Calculated properties

Calculations on a free-standing (100) film of 6 cation layers cut from antipolar orthorhombic (Pbca) HfO2 (indexed on a 10.0 × 5.2 × 5.0 Å cell, with 2 × (O added as a peroxide) on each face per 26 Å² cell) with r2SCAN+rVV10 (remark: not checked against measurements; rough) yield a triplet–singlet energy difference (positive when the singlet is lower) of 3.3 eV. Calculations on a free-standing (1̄01) slab of monoclinic (P21/c) Hf₀.₅Zr₀.₅O₂ with 8 cation layers (Hf and Zr in alternate planes, with 3 × (O replaced by 2 F) on each face per 35 Å² cell) with r2SCAN+rVV10 (remark: not checked against measurements; rough) yield a triplet–singlet energy difference (positive when the singlet is lower) of 4.9 eV. Calculations on a freestanding (101)-oriented tetragonal ZrO₂ (P42/nmc) thin film with a thickness of 5 cation layers (indexed on a 3.6 × 3.6 × 5.2 Å cell, at +1.5% biaxial strain, bare) with r2SCAN+rVV10 (remark: not checked against measurements; only metastable; rough) yield a triplet–singlet energy difference (positive when the singlet is lower) of 4.7 eV.